Computed values

DFT-PBEsol gives W2Co3PtNi2 [Pmm2] a V/N of 12.0 Å³/atom.
DFT-r2SCAN gives Sn4Se3Te [Cmmm] (+2.4% biaxial strain in the (010) plane) a V/N of 29.8 Å³/atom.